rhombohedral K$_{3}$La$_{3}$HfS$_{8}$ [#166] by r²SCAN+rVV10 => hole effective mass in the ab plane 1.4 m₀, hole effective mass along the c axis 5.7 m₀
Rb2PtBr2Cl4 [I4/mmm] by HSE06 => calculated smallest direct band-gap energy E$_{g}$,dir 2.66 eV, calculated fundamental gap including spin–orbit effects 2.43 eV, calculated minimum direct band gap with spin-orbit coupling 2.48 eV